Compound & System & Functional & Remark & Result \\
\hline
vacant Si site near the interface of SiO$_{2}$ on 4H-SiC(1-100) & 5.6 Å into the 4H-SiC from interface 2, at a site bonded to 4 C & hybrid DFT (HSE06) & one site in one model & net spin polarization N↑ − N↓ in charge state -4 0.00 μB; d(C–C), shortest across the vacancy in the -4 charge state 3.32 Å \\
Hf replacing In near the interface of an amorphous HfO$_{2}$ layer on amorphous In$_{2}$O$_{3}$ & 4.1 Å into the amorphous In2O3 from interface 1, at a site bonded to 6 O & hybrid DFT (HSE06) & one site in one model & net spin polarization N↑ − N↓ in charge state +1 0.00 μB; shortest bond length of the Hf atom, to O, charge state +1 2.053 Å; intrinsic atomic orbital charge, Hf atom, q = +1 1.66 e \\
W on Ga's site near the interface of amorphous Al2O3 on amorphous InGaZnO4 & 0.6 Å into the amorphous InGaZnO4 from interface 2, at a site bonded to 5 O & hybrid DFT (HSE06) & one site in one model & net spin polarization N↑ − N↓ in charge state +1 0.00 μB; shortest bond length of the W atom, to O, charge state +1 1.774 Å; intrinsic atomic orbital charge, W atom, q = +1 1.69 e \\
C_O + H near the interface of amorphous Al$_{2}$O$_{3}$ on amorphous InGaZn$_{4}$O$_{7}$ & 0.3 Å into the amorphous Al2O3 from interface 1 & hybrid DFT (HSE06) & one site in one model & net spin polarization N↑ − N↓ in charge state -1 0.00 μB \\
interstitial H near the interface of orthorhombic Hf0.5Zr0.5O2(100) on amorphous SiO2 & 2.3 Å into the orthorhombic Hf0.5Zr0.5O2 from interface 1, bonded to 1 O at charge +1, bonded to 1 Si at charge -1 & hybrid DFT (HSE06) & one site in one model; its depth differs with its charge & net spin polarization N↑ − N↓ in charge state +1 0.00 μB; shortest bond length of the H atom, to O, charge state +1 0.972 Å; intrinsic atomic orbital charge, H atom, q = +1 0.39 e \\
O vacancy close to the SiO$_{2}$/Al$_{0.25}$Ga$_{0.75}$N interface for the two polar orientations of Al$_{0.25}$Ga$_{0.75}$N & 1.4 Å into the amorphous SiO2 from interface 1, the metal face, (0001), of Al0.25Ga0.75N against SiO2, at a site bonded to 1 Ga + 2 Si & hybrid DFT (HSE06) & one site in one model & net spin polarization N↑ − N↓ in charge state +2 0.00 μB; shortest interatomic distance across the vacant site, Si-Ga, for charge state q = +2 4.00 Å \\
Ga-on-As substitution close to the HfO$_{2}$/GaAs(110) heterointerface & 3.1 Å into the GaAs from interface 1, the upper (110) face of GaAs against HfO2, at a site bonded to 4 Ga & hybrid DFT (HSE06) & one site in one model & net spin polarization N↑ − N↓ in charge state 0 0.00 μB; distance from the Ga atom to its nearest bonded neighbour, Ga, charge state 0 2.382 Å; intrinsic atomic orbital charge, Ga atom, q = 0 -0.02 e \\
Se vacancy with added NH near the interface of amorphous HfO2 on monolayer WSe2 & 1.6 Å into the monolayer WSe2 from interface 1 & HSE06+D3(BJ) & one site in one model; the passivant doesn't stay bonded at the defect & net spin polarization N↑ − N↓ in charge state +2 0.00 μB \\
a Ge vacancy near the interface of GeO2 on Ge(001) & 5.1 Å into the Ge from interface 1, at a site bonded to 4 Ge & hybrid DFT (HSE06) & one site in one model & net spin polarization N↑ − N↓ in charge state +1 1 μB; d(Ge–Ge), shortest across the vacancy in the +1 charge state 3.05 Å; Hirshfeld spin population of the most spin-polarized atom, Ge, charge state +1 0.36 μB \\
interstitial C defect in the near-interface region of an Al$_{2}$O$_{3}$/4H-SiC(0001) stack & 4.0 Å into the amorphous Al2O3 from interface 2, the C face, (000-1), of 4H-SiC against Al2O3, bonded to 1 Al + 2 O at charge +2, bonded to 5 Al at charge -4 & hybrid DFT (HSE06) & one site in one model & net spin polarization N↑ − N↓ in charge state 0 0.00 μB; shortest bond length of the C atom, to O, charge state 0 1.246 Å; intrinsic atomic orbital charge, C atom, q = 0 0.27 e \\
W_Hf near the amorphous HfO$_{2}$/WS$_{2}$ monolayer heterointerface & 2.2 Å into the amorphous HfO2 from interface 1, at a site bonded to 7 O & HSE06+D3(BJ) & one site in one model; its depth differs with its charge & net spin polarization N↑ − N↓ in charge state +1 1 μB; shortest bond length of the W atom, to O, charge state +1 1.803 Å; intrinsic atomic orbital charge, W atom, q = +1 1.78 e; Hirshfeld spin population of the most spin-polarized atom, W, charge state +1 0.74 μB \\
near-interface V_Ga for SiO$_{2}$ on polar-face GaN & 0.6 Å into the GaN from interface 1, the Ga face, (0001), of GaN against SiO2, at a site bonded to 3 N + 1 O & hybrid DFT (HSE06) & one site in one model & net spin polarization N↑ − N↓ in charge state +4 1 μB; d(N–N), shortest across the vacancy in the +4 charge state 1.09 Å; Hirshfeld spin population of the most spin-polarized atom, N, charge state +4 0.78 μB \\
N-on-O substitution close to the Al$_{2}$O$_{3}$/Al$_{0.25}$Ga$_{0.75}$N(0001) heterointerface & 2.9 Å into the amorphous Al2O3 from interface 2, the N face, (000-1), of Al0.25Ga0.75N against Al2O3, at a site bonded to 3 Al & hybrid DFT (HSE06) & one site in one model & net spin polarization N↑ − N↓ in charge state 0 1 μB; shortest bond length of the N atom, to Al, charge state 0 1.796 Å; intrinsic atomic orbital charge, N atom, q = 0 -0.77 e; Hirshfeld spin population of the most spin-polarized atom, N, charge state 0 0.74 μB \\
one S atom on free-standing monolayer h-BN with a four-atom hole (one N and its three neighbours) & where it lands & RPBE-D3(0) on r²SCAN+rVV10 geometries & bonds of the sheet break open & net spin moment 2 μB; m$_{opp}$,max within the PAW sphere 0.17 μB; maximum local moment magnitude, PAW-sphere integrated 0.38 μB \\
Sn on Si's site near the interface of SiO2 on Si3N4 & 1.2 Å into the amorphous SiO2 from interface 2, at a site bonded to 1 N + 3 O & hybrid DFT (HSE06) & one site in one model & net spin polarization N↑ − N↓ in charge state -2 0.00 μB; shortest bond length of the Sn atom, to O, charge state -2 2.069 Å; intrinsic atomic orbital charge, Sn atom, q = -2 0.86 e \\
Hf on Si's site near the interface of monoclinic HfO2(001) on amorphous SiO2 & 2.6 Å into the amorphous SiO2 from interface 2, at a site bonded to 4 O & hybrid DFT (HSE06) & one site in one model & net spin polarization N↑ − N↓ in charge state 0 0.00 μB; shortest bond length of the Hf atom, to O, charge state 0 1.882 Å; intrinsic atomic orbital charge, Hf atom, q = 0 1.68 e \\
N on O's site near the interface of amorphous Al2O3 on amorphous InGa3Zn2O8 & 5.2 Å into the amorphous Al2O3 from interface 1, at a site bonded to 4 Al & hybrid DFT (HSE06) & one site in one model & net spin polarization N↑ − N↓ in charge state +3 2 μB; shortest bond length of the N atom, to O, charge state +3 1.215 Å; intrinsic atomic orbital charge, N atom, q = +3 -0.13 e; Hirshfeld spin population of the most spin-polarized atom, N, charge state +3 0.99 μB \\
single Cl atom on a freestanding 1H-WSe$_{2}$ monolayer with one Se vacancy in the top surface & where it lands from below & rev-vdW-DF2 on r²SCAN+rVV10 geometries & - & net spin moment 1 μB \\
C on O's site with added H near the interface of amorphous HfO2 on amorphous InGaZnO4 & 6.7 Å into the amorphous InGaZnO4 from interface 1 & hybrid DFT (HSE06) & one site in one model; the passivant doesn't stay bonded at the defect; its depth differs with its charge & net spin polarization N↑ − N↓ in charge state +3 0.00 μB \\
Si monovacancy near the interface between Si$_{4}$O$_{5}$N$_{2}$ and Si(001) & 1.0 Å into the Si from interface 1, at a site bonded to 1 O + 3 Si & hybrid DFT (HSE06) & one site in one model & net spin polarization N↑ − N↓ in charge state -2 0.00 μB; shortest interatomic distance across the vacant site, O-Si, for charge state q = -2 1.75 Å \\
O on N's site with added H near the interface of Si3N4 on the polar faces of GaN & 1.4 Å into the GaN from interface 1, the Ga face, (0001), of GaN against Si3N4 & hybrid DFT (HSE06) & one site in one model; its depth differs with its charge & net spin polarization N↑ − N↓ in charge state +2 0.00 μB \\
SiO$_{2}$ on pseudomorphic Si$_{0.5}$Ge$_{0.5}$(001) with the in-plane lattice constant of Si & Si dangling bond (backed by two Si and one Ge, a model of the Pb1 centre) with added F near the interface, 1.0 Å into the Si0.5Ge0.5 from interface 1 & hybrid DFT (HSE06) & one site in one model & net spin polarization N↑ − N↓ in charge state 0 0.00 μB; shortest bond length of the F atom, to Si, charge state 0 1.611 Å; intrinsic atomic orbital charge, F atom, q = 0 -0.54 e \\
one S atom on free-standing graphene with a single C vacancy whose 3 rim atoms are replaced by N & where it lands & RPBE-D3(0) on r²SCAN+rVV10 geometries & - & net spin moment 0.99 μB \\
Fe on Mo's site beside a vacancy of Te in free-standing monolayer 2H-MoTe2 & - & hybrid DFT (HSE06) & may be a broken-symmetry spin state; such sites, shapes and spins missed their lab check & N_↑ − N_↓ (q = +1) 5 μB; N_↑ − N_↓ (q = 0) 4 μB; N_↑ − N_↓ (q = -1) 3 μB; N_↑ − N_↓ (q = -2) 4 μB \\